Calculated properties

## Sn at the Σ7 [0001] symmetric tilt grain boundary with (21-30) boundary plane in hcp Ru, GB solute coverage = 1.64 atoms nm⁻²
DFT (r2SCAN) results
remark: this method missed its lab check
ΔE_seg of the lowest-energy segregation site vs. the most stable bulk Ru site (negative = favourable): -1.57 eV